formula	case	theory	remark	result
clean Mo(110) surface	Mo(CO)6 adsorbed on a full inhibitor layer of butyl(dimethylamino)dimethylsilane (bound by SiMe2(nBu)(NMe2) → SiC8H20N* + ½ H2; 2.0 per nm²), slab cell with a surface area of 1.54 nm²	optB88-vdW//r2SCAN+rVV10	not checked against measurements	molecular adsorption energy (negative if bound) -0.68 eV
adsorbed Al(CH₃)Cl₂ on Al/Ni-terminated NiAl(110)	-	detailed balance with unit sticking on r2SCAN+rVV10//rev-vdW-DF2	the same calculation in rev-vdW-DF2 missed its lab check on binding energies	log10 of the desorption rate constant in s⁻¹ (200 °C) -0.1; log10 of the desorption rate constant in s⁻¹ (300 °C) 2.9; log10 of the desorption rate constant in s⁻¹ (400 °C) 4.9